Calculated properties

## LaAlSeS in Pm
PET-MAD-S 1.6+D3(BJ) (machine-learned potential) results
remark: doubtful: the cell and its end members may not have kept one structure
energy of mixing from LaAlSe2 and LaAlS2 in the P21/m structure: 13.38 meV/atom